compound & space group & system & functional & remark & surface energy σ [J m⁻²] & measured \\
\hline
Nb$_2$HfCN$_2$ (1 1 0) surface & I4mm & t$_{film}$ = 8.9 Å & PET-OMat-S (machine-learned potential) & - & 1.2 & - \\
Mo$_3$W$_2$Nb$_2$ (0 0 1) surface & C2/m & t$_{film}$ = 21.1 Å & r2SCAN meta-GGA & - & 3.5 & - \\
Pd$_3$Te$_2$ (0 1 0) surface & Ibam & t$_{film}$ = 5.5 Å & HSE06 hybrid DFT & doubtful: it includes the strain energy of another functional's geometry & 0.5 & - \\
AlIrF$_6$ (10-10) surface & R-3 & t$_{film}$ = 7.1 Å & vdW-DF2 & doubtful: it includes the strain energy of another functional's geometry & 1.2 & - \\
AuRhMg$_2$ (1 1 0) surface & P4/mmm & t$_{film}$ = 6.9 Å & HSE06 hybrid DFT & doubtful: it includes the strain energy of another functional's geometry & 1.3 & - \\
Al$_2$In$_3$Ti$_3$ (10-10) surface & P-62m & t$_{film}$ = 19.2 Å & PET-OMat-S (machine-learned potential) & - & 1.2 & - \\
BiVO$_4$ (bismuth vanadate) & C2 & (1 0 0) slab, t$_{film}$ = 12.6 Å & AM05 & doubtful: it includes the strain energy of another functional's geometry & 0.5 & - \\
Ga$_2$InNi$_2$ (0001) surface & P-3m1 & t$_{film}$ = 9.7 Å & MACE-MPA-0 (machine-learned potential) & - & 1.2 & - \\
MnFeSi2 & P21 & (100) surface, 8.9 Å film & r2SCAN meta-GGA & doubtful: it includes the strain energy of another functional's geometry & 1.9 & - \\
Zr2Ti3C5 & Immm & (001) surface, 7.9 Å film & DFT (PBEsol) & - & 3.5 & - \\
ZnTe (zinc telluride) & Pmmn & (0 1 0) slab, t$_{film}$ = 13.2 Å & PBEsol+D3(BJ) & doubtful: it includes the strain energy of another functional's geometry & 0.4 & ZnTe (F-43m): surface energy = 0.56 J/m² ((110) face, fracture energy, fracture experiments) \\
NiPd$_2$Te$_2$ (0 1 0) surface & Ibam & t$_{film}$ = 11.3 Å & HSE06 hybrid DFT & doubtful: it includes the strain energy of another functional's geometry & 0.2 & - \\
Ti8Zn & I4/mmm & (001) surface, 7.8 Å film & WC & doubtful: it includes the strain energy of another functional's geometry & 2.0 & - \\
clinopyroxene cobalt metagermanate (0 0 1) surface & - & t$_{film}$ = 4.9 Å & HSE06 hybrid DFT & - & 0.9 & - \\
Zn$_3$CdS$_4$ (1 0 0) surface & Pmn2$_1$ & t$_{film}$ = 9.6 Å & DFT-LDA & - & 0.6 & - \\
Au$_3$Pt (1 1 0) surface & Pmmm & t$_{film}$ = 9.3 Å & PET-OMat-S (machine-learned potential) & - & 0.9 & - \\